Calculated properties

crystal, space group, functional, remark, result
Ba2AgO3, Immm, MACE-MPA-0 (machine-learned potential), without LO-TO splitting, maximum zone-center phonon frequency (no LO-TO splitting) 442 cm⁻¹
MgRhZn, Pm, HISS, -, calculated band gap 0.00 eV